| compound | space group | system | theory | remark | result |
|---|---|---|---|---|---|
| ScAl | Pm-3m | free-standing 0.48 nm thick (110) film, 2 atomic layers, 300 K, current along [1-10] | PBEsol on rescaled r2SCAN geometries | not checked against measurements | ballistic conductance per width (Fermi level shifted by -0.2 eV) 3.63 G₀/nm; ballistic conductance per width (Fermi level shifted by -0.1 eV) 4.17 G₀/nm; ballistic conductance per width (Fermi level shifted by +0.1 eV) 4.12 G₀/nm; ballistic conductance per width (Fermi level shifted by +0.2 eV) 3.56 G₀/nm |
| the reaction Si3H8* → SiH3SiH2SiH2* + H* on Si-terminated C54-TiSi2(111) precovered with 3.9 (Cp) per nm² | - | 1.82 nm² cell | RPBE//rev-vdW-DF2 | the layer has a lower arrangement that the search missed; the barrier may be too high, as the path starts above the reactants' lowest state; the barrier may be too low, as DFT didn't follow the whole path | energy of the transition state relative to the gas-phase reactant 3.03 eV |
| amorphous Si$_3$N$_4$ with 4.3 NH$_2$/nm² and 4.3 NH/nm² | - | band of the Si-N stretch of NH bonded to Hf and Si (one mode per cell) at the reacting site after the step N-H* + Hf(NMe2)4 → N-Hf(NMe2)3* + HNMe2, slab model with a cell area of 1.2 nm² | rev-vdW-DF2 | such values missed their lab check in r2SCAN+rVV10; one small patch, and a learned potential made the glass; the product may have lower forms | harmonic wavenumber 878 cm-1 |
| Ti$_5$Si$_3$ | P6$_3$/mcm | Be in solid solution, Δμ$_i$ ≤ 0 and vacancy E$_f$ ≥ 0 as the only bounds on the rich limits, no limits from other compounds | RPBE on r2SCAN geometries | the same calculation in r2SCAN missed its lab check; this route is in doubt | equilibrium activation energy of diffusion by Ti vacancies, from its most stable site (Ti-rich) 6.81 eV; equilibrium activation energy of diffusion by Ti vacancies, from its most stable site (Si-rich) 3.74 eV |
| SrTiO$_3$ in the cubic Pm-3m structure with 12.5% of the Sr atoms replaced by Y (2.1×10²¹ cm⁻³) | - | periodic neutral impurities, r2SCAN lattice of the undoped host, spin-orbit coupling neglected | r²SCAN | the same calculation in HSE06 missed its lab check; forms that distort the whole host were lower | Fermi level above the valence band edge 2.713 eV; optical effective mass of the electrons 0.816 m_e; unscreened plasma energy 1.88 eV |
| an adlayer of chd on Rh(100) | - | 1.16 nm² cell, chd: 1,3-cyclohexadiene | RPBE//rev-vdW-DF2 | not checked against measurements | mean adsorption energy per adsorbate (negative if bound) (0.9 per nm²) -1.02 eV; mean adsorption energy per adsorbate (negative if bound) (1.7 per nm²) -0.86 eV; mean adsorption energy per adsorbate (negative if bound) (3.4 per nm²) -0.02 eV |
| Ti$_2$AlN | P6$_3$/mmc | cleavage fracture on (10$\bar{1}$0) planes, MAX-phase structure, a corrugated cut whose sides interlock by 0.86 Å, with Al outermost on both sides | r2SCAN+rVV10 on r2SCAN geometries | not checked against measurements; this cut was chosen for its relaxed work, and a flat one may break fewer bonds | rigid work of separation (both faces together, unrelaxed) 4.54 J/m²; peak traction (in rigid separation, estimated at r2SCAN's peak opening) 31.4 GPa |
| cubic CdTe | - | H replacing Te (H$_{Te}$), dopant-favourable growth limit, (Δμ_H, Δμ_Te) = (-0.71, -1.03) eV with respect to the elements | r2SCAN+rVV10 with HSE06 band edges | not checked against measurements | formation energy with Fermi level at valence band top (charge +1) 1.40 eV; formation energy with Fermi level at valence band top (charge -1) 3.83 eV; formation energy with Fermi level at valence band top (charge -2) 5.92 eV; formation energy with Fermi level in mid gap 2.19 eV |